## Mn2Ge (P63/mmc, hexagonal)
HSE12 results
remark: doubtful
mean atomic volume: 17.4 Å3/atom

## Co2AgBO4 (I-42m, tetragonal)
r²SCAN results
remark: not the ground state; doubtful
reciprocal of the direction-averaged inverse hole effective mass: 2.527 mₑ

## NiTa (P4/nmm, tetragonal), -0.75% biaxial strain in the (001) plane
r2SCAN+SOC results
density of states N(E) averaged over approximately EF ± 0.2 eV: 0.508 states/eV per atom
average Fermi velocity: 4.692 10⁵ m/s
total energy per atom referenced to zero strain: 1.547 meV/atom
⟨σ∥⟩ (tension positive): -2.389 GPa

## Zr2IClBr4 (Pm, monoclinic)
HSE06+D3(BJ) results
mean atomic volume: 30.2 Å3/atom

## HfTiW4 (F-43m)
MS1 results
mean atomic volume: 17.5 Å3/atom

## aluminum monoxycarbide (Al2CO) (R-3m, rhombohedral), +2.25% biaxial strain in the (10-10) plane
GGA-PBEsol results
remark: without LO-TO splitting
highest optical phonon frequency at Γ: 726 cm^-1

## IrNbW2 (P42/mmc, tetragonal)
MS-PBEl results
remark: doubtful: it includes the strain energy of another functional's geometry
ΔEf: -0.17 eV atom⁻¹

## ordered Si0.5Sn0.5 (R-3m, rhombohedral)
HSE results
density of states N(E) averaged over approximately EF ± 0.2 eV: 0.136 states/eV per atom